Simulation summary

Calculations on cubic lead titanium oxide (Pm-3m) with WC yield a hole conductivity effective mass (directional harmonic mean) of 0.412 mₑ.
With PBEsol+U, we obtain for the calcium lead titanium oxide CaPbTi2O6 (P4/mmm) (remark: doubtful) a hole conductivity effective mass (directional harmonic mean) of 1.387 mₑ.
With DFT-LDA, we obtain for the lead aluminum hafnium oxide PbAl2HfO6 (R32) a hole conductivity effective mass (directional harmonic mean) of 1.153 mₑ.
Calculations on the lithium silver oxide Li7AgO4 (P-43m) with rSCAN yield a hole conductivity effective mass (directional harmonic mean) of 1.849 mₑ.
With r2SCAN+rVV10, we obtain for Ge2HfSnO6 (P4/mmm) (remark: doubtful) a hole conductivity effective mass (directional harmonic mean) of 1.613 mₑ.
Calculations on HfZrO4 (Pc) (at 4.5 GPa) with GGA-PBE (remark: doubtful) yield a hole conductivity effective mass (directional harmonic mean) of 2.895 mₑ.
With GGA-PBEsol, we obtain for cubic double perovskite GaSr2SbO6 (biaxially strained by +2% in the (110) plane, cell otherwise fixed) (remark: doubtful) a hole conductivity effective mass (directional harmonic mean) of 0.989 mₑ.
Calculations on ZnCu2SiTe4 (I-42m) (external pressure of 4 GPa) with GGA-PBEsol yield a hole conductivity effective mass (directional harmonic mean) of 0.152 mₑ.
With DFT-LDA, we obtain for WMoS2Se2 (P-6m2) a hole conductivity effective mass (directional harmonic mean) of 0.784 mₑ.
Calculations on the scandium indium aluminum nitride Sc3InAl2N6 (C2) (-2% uniaxial strain parallel to [001]) with rev-vdW-DF2 yield a hole conductivity effective mass (directional harmonic mean) of 0.524 mₑ.
With DFT-LDA, we obtain for CaF2 (Fm-3m) (-1% biaxial strain in the (111) plane) a hole conductivity effective mass (directional harmonic mean) of 1.779 mₑ, a total energy per atom referenced to zero strain of 1.231 meV/atom and an average in-plane stress (tensile positive) of -1.588 GPa.
Calculations on B3PSb2 (P3m1) (+2% (0001) biaxial strain) with GGA-PBEsol yield a hole conductivity effective mass (directional harmonic mean) of 0.221 mₑ, a total energy per atom referenced to zero strain of 11.04 meV/atom and an average in-plane stress (tensile positive) of 5.446 GPa.